## CaLuS₂ (space group R3̄m)
r2SCAN results
V/N: 21 A^3/atom

## Ba2BiSbO2Te3 (space group Cm)
LDA results
remark: doubtful: it includes the strain energy of another functional's geometry
mixing energy relative to Ba₂Bi₂O₂Te₃ and Ba₂Sb₂O₂Te₃ in the C2/m structure: -0.310 meV per atom

## AgZnAsO4 (space group I-4)
PBEsol results
conduction-band effective mass: 0.33 m_e

## TlInCd2F4Cl2 (space group I4mm), at 1 GPa
PET-OMat-S (machine-learned potential) results
V/N: 22 A^3/atom